First-principles data

With r2SCAN meta-GGA, we obtain for VFeBeGa in F-43m a real part of the dielectric function at 633 nm of 7.3 and a dielectric loss factor ε″ at 633 nm wavelength of 22.

With r2SCAN meta-GGA, we obtain for IrPd2In3 in Cmmm a real part of the dielectric function at 633 nm of -1.3 and a dielectric loss factor ε″ at 633 nm wavelength of 7.7.